{"formula": "reaction Ru(Me-amd)2(CO)2* + O* → Ru(Me-amd)2(CO)* + CO2* on Ru(10-15) precovered with 5.9 O per nm²", "case": "1.69 nm² cell, Me-amd: N,N'-dimethylacetamidinate", "xc": "harmonic transition-state theory on rev-vdW-DF2", "remark": "this method missed its lab check on clean surfaces' barriers; the layer rearranges into a higher form than its reference, and a lower one may exist; the search may have missed a lower arrangement of the layer; the barrier may be too low, as DFT didn't follow the whole path; DFT didn't follow the whole path; may be too fast, as any rise to the separated fragments isn't counted", "log₁₀(k1/s⁻¹), forward step, per site with θ = 1 for each adsorbed reactant, T = 200 °C": -4.9, "log₁₀(k1/s⁻¹), forward step, per site with θ = 1 for each adsorbed reactant, T = 300 °C": -1.9, "log₁₀(k1/s⁻¹), forward step, per site with θ = 1 for each adsorbed reactant, T = 400 °C": 0.3}
{"formula": "amorphous mixed oxide of indium, gallium and zinc in the atomic proportions 3:1:1", "case": "In atom (bonded to 4 O; to 5 O without the defect; 2.50 Å from the defect) at an O vacancy (charge +2; the missing O was bonded to 4 In; nearest metals In at 2.2 Å, In at 2.5 Å, In at 2.6 Å, In at 2.7 Å and In at 3.1 Å)", "xc": "HSE06 on r2SCAN geometries", "remark": "such values missed their lab check, which had only other elements; a learned potential made the glass", "¹¹⁵In quadrupole coupling C_Q (eQV_zz/h) [MHz]": 331}